Computed values

compound	space group	system	method	remark	formation energy from the elements [eV atom⁻¹]
Sr2OsRhO6	R-3	-	LAK	-	-2.11
LaNiSb (lanthanum nickel antimonide)	P6$_{3}$/mmc, No. 194	-	DFT (r2SCAN)	-	-0.97
TiHfFeLiO$_{6}$	R3, No. 146	-	DFT (r2SCAN)	-	-2.84
VSn2	I4/mcm	-	MACE-MPA-0 (machine-learned potential)	-	-0.06
Y2Fe3Al	P63/mmc	-	hybrid DFT (HSE06)	doubtful: it includes the strain energy of another functional's geometry	-0.07
Y6Zn3SiGe2	C2/m	-	vdW-DF3-opt1	-	-0.59
W$_{2}$Mo$_{5}$CrN$_{8}$ (tungsten molybdenum chromium nitride)	P3m1, No. 156	-	hybrid DFT (HSE06)	-	-0.25
YAg$_{8}$ intermetallic	I4/mmm, No. 139	-	hybrid DFT (HSE06)	doubtful: it includes the strain energy of another functional's geometry	-0.05
Mo$_{2}$SiGe$_{3}$	Cm, No. 8	-	hybrid DFT (HSE06)	doubtful: it includes the strain energy of another functional's geometry	-0.26
PtPdPTe$_{3}$	C2/m, No. 12	-	r²SCAN+D3(BJ)-ATM	-	-0.27
HfTiSe4	C2/m	sheet, 1 layer	rev-vdW-DF2	-	-1.15
L21 InAu$_{2}$Th	-	-	DFT-PBEsol	-	-0.65
TiSi$_{3}$O$_{8}$	Immm, No. 71	-	DFT-PBEsol	-	-2.84
CsRbCu$_{2}$F$_{6}$ (cesium rubidium copper fluoride)	I422, No. 97	-	DFT-PBEsol	-	-2.06
Zr3TiRh4	P4/mmm	-	DFT (r2SCAN)	-	-0.79
Sb$_{3}$Te$_{2}$	R$\bar{3}$m, No. 166	-	vdW-DF-C09	doubtful: it includes the strain energy of another functional's geometry	-0.04